Simulation summary

formula & symmetry & case & theory & result \\
\hline
Ir2Co7Ni & P3m1 & at 20 GPa & r2SCAN-L & density of states within about 0.2 eV of the Fermi level 0.957 states/eV per atom; spin polarisation near the Fermi level -16.25 %; largest spin moment on one atom 1.686 μB \\
Nb2Pb & I4/mmm & - & MS0 & density of states within about 0.2 eV of the Fermi level 0.415 states/eV per atom; mean Fermi velocity 4.659 10⁵ m/s \\